Calculated properties

At the r2SCAN level, an O atom (bonded to 2 Ga and 2 Zn; 3.12 Å from the defect) at an O vacancy holding two H (charge 0; as two H on metals; the missing O was bonded to 1 Ga and 2 Zn; nearest metals Ga at 1.8 Å, Zn at 2.0 Å, Zn at 2.1 Å, Zn at 2.8 Å and Zn at 3.7 Å) in non-crystalline Ga-Zn oxide of metal composition Ga:Zn = 1:1 (remark: not checked against measurements; a learned potential made the glass; with the core hole its sign may differ) shows an initial-state O 1s core-level shift (CLS) from the mean O binding energy in the defect-free film of 0.04 eV and an O 1s binding energy shift in the initial-state approximation, relative to the same atom without the defect of 0.17 eV. According to r2SCAN, an O atom (bonded to 1 In, 1 Ga and 1 Zn; 2.39 Å from the defect) at interstitial H (charge +1; as a hydroxyl; nearest metals Zn at 2.2 Å, Zn at 2.4 Å, Ga at 2.4 Å, In at 2.7 Å and Zn at 2.8 Å) in amorphous indium gallium zinc oxide with an atomic ratio of In:Ga:Zn = 1:3:6 (remark: not checked against measurements; a learned potential made the glass; without the cell's charged background, about 0.2 eV higher per unit of positive charge; with the core hole its sign may differ) has an initial-state O 1s core-level shift (CLS) from the mean O binding energy in the defect-free film of 0.09 eV and an O 1s binding energy shift in the initial-state approximation, relative to the same atom without the defect of 0.18 eV. According to r2SCAN, an O atom (bonded to 4 In; 2.63 Å from the defect) at an O vacancy (charge 0; the missing O was bonded to 2 In and 2 Zn; nearest metals Zn at 1.7 Å, In at 2.1 Å, In at 2.1 Å, Zn at 2.7 Å and Zn at 3.3 Å) in amorphous In-Zn oxide (In:Zn = 1:2) (remark: not checked against measurements; a learned potential made the glass; it may ionize in a larger cell; with the core hole its sign may differ) has an initial-state O 1s core-level shift (CLS) from the mean O binding energy in the defect-free film of 0.11 eV and an O 1s binding energy shift in the initial-state approximation, relative to the same atom without the defect of 0.20 eV. At the r2SCAN level, an O atom (bonded to 2 Ga and 1 Zn; 3.33 Å from the defect) at an O vacancy (charge +2; the missing O was bonded to 2 Ga and 1 Zn; nearest metals Ga at 1.6 Å, Ga at 2.4 Å, Zn at 2.7 Å, Ga at 3.0 Å and Ga at 3.5 Å) in amorphous indium gallium zinc oxide with an atomic ratio of In:Ga:Zn = 1:4:1 (remark: not checked against measurements; a learned potential made the glass; includes a lasting rearrangement of the glass; without the cell's charged background, about 0.2 eV higher per unit of positive charge; with the core hole its sign may differ) shows an initial-state O 1s core-level shift (CLS) from the mean O binding energy in the defect-free film of 0.61 eV and an O 1s binding energy shift in the initial-state approximation, relative to the same atom without the defect of 0.30 eV.